Calculated properties

With r2SCAN meta-GGA, we obtain for Al$_4$Si$_3$O$_{12}$ (space group C2/m, no. 12) a modulus of rigidity (G) of 138 GPa and a Young's modulus of elasticity of 347 GPa.
With r2SCAN meta-GGA, we obtain for CsZnGaTe$_3$ (space group C2/c, no. 15) a modulus of rigidity (G) of 11 GPa and a Young's modulus of elasticity of 29 GPa.
Calculations on Ni3N (space group R-3c) with DFT (PBEsol) yield a modulus of rigidity (G) of 79 GPa and a Young's modulus of elasticity of 209 GPa.
Calculations on Cs$_6$Ta$_5$ReOCl$_4$F$_{30}$ (space group P1, no. 1) with r2SCAN+rVV10 yield a modulus of rigidity (G) of 7 GPa and a Young's modulus of elasticity of 18 GPa.
Calculations on Ba$_6$CoSc$_2$Ta$_3$O$_{18}$ (space group R-3m, no. 166) with r2SCAN+rVV10 yield a modulus of rigidity (G) of 73 GPa and a Young's modulus of elasticity of 188 GPa.
With r2SCAN+rVV10, we obtain for ScBeSi (space group P6$_3$/mmc, no. 194) a modulus of rigidity (G) of 90 GPa and a Young's modulus of elasticity of 211 GPa.
With r2SCAN meta-GGA, we obtain for CdZnTeBr$_2$ (space group Imm2, no. 44) a modulus of rigidity (G) of 8 GPa and a Young's modulus of elasticity of 20 GPa.
With r2SCAN meta-GGA, we obtain for Mo$_5$C$_2$ (space group C2/c, no. 15) a modulus of rigidity (G) of 126 GPa and a Young's modulus of elasticity of 332 GPa.